Task: estimate the WC result for the ordered Cs₀.₂₅K₀.₇₅Cl(112̄0) surface (R3̄m) (9.2-Å-thick slab).
Answer: theoretical minimum direct band gap 4.694 eV

Q: What does PET-MAD-S 1.6 (machine-learned potential) give for the Ga₃PAs₂(101̄0) surface (P6₃mc) (10.2-Å-thick slab)?
A: The γ_surf is 0.6 J/m^2.

Task: estimate the PET-OMat-S (machine-learned potential) result for the neutral Hf_Co defect in Hf₂CoCu (P4/mmm) (32 atoms per supercell, pure elements as reference).
Answer: E_form 2.1 eV

Q: What does AM05 give for a neutral O interstitial in RhO2 (P42/mnm) (24-atom cell)?
A: The density of states within about 0.4 eV of the Fermi energy is 0.545 states/eV per atom.